compound	space group	theory	result
triclinic potassium europium molybdenum oxide KEuMo2O8	P-1, No. 2	r2SCAN	other spins edge below the valence band top 0.08 eV; other spins edge above the conduction band bottom 3.36 eV
monoclinic C14H10Br2HgN4S2	C2/c, No. 15	r2SCAN+rVV10	field gradient Vzz (S) -22.6 ×10²¹ V/m²; field gradient's asymmetry (S) 0.79; quadrupole coupling size (S) 37.9 MHz; highest NQR line (S) 20.9 MHz; field gradient Vzz (Br) 40.6 ×10²¹ V/m²; field gradient's asymmetry (Br) 0.08